Crystal, Space group, Case, Theory, Remark, Result
alpha-titanium, P6₃/mmc, "vacancy-mediated Pt diffusion on the Ti sublattice, path: the lowest for long-range travel within one plane", PBEsol, -, diffusion barrier 0.92 eV
rhodium aluminide (RhAl), Pm3̄m, "vacancy-mediated migration of Pt, substitutional on the Rh site, paired with V_Rh", optB86b-vdW on r²SCAN geometries, not checked against measurements; an upper bound; activation energies built on it missed their lab check, "activation energy for migration in three dimensions 3.45 eV; maximum saddle-point energy of the dopant-moving jumps, with the lowest dopant–vacancy pair as zero 3.26 eV"
tungsten (W), Pm3̄n, "vacancy-mediated migration of Hf, substitutional on the W site, paired with V_W", RPBE on r²SCAN geometries, not checked against measurements, "migration energy along [100] 3.53 eV; upper bound on the migration barrier for three-dimensional diffusion 3.75 eV; maximum saddle-point energy of the dopant-moving jumps, with the lowest dopant–vacancy pair as zero 0.37 eV; binding energy of the solute–vacancy pair (positive values mean binding) 0.58 eV"
zirconium silicate (ZrSiO₄), I4₁/amd, "vacancy-mediated N diffusion on the O sublattice, path: the lowest for long-range travel, charge -1", HSE06, not checked against measurements, diffusion barrier 3.88 eV